α-cristobalite SiO2(101) with 4.9 single silanols per nm², band of the umbrella of CH3 bonded to C (2 modes per cell) at the reacting site after the step O-H* + Hf(MeCp)2Me(OMe) → O-Hf(MeCp)2Me* + MeOH, 1.6 nm² cell | r2SCAN+rVV10 (remark: not checked against measurements; the product may have lower forms) | IR intensity per cell from the dynamic dipole normal to the surface: 0.5 km/mol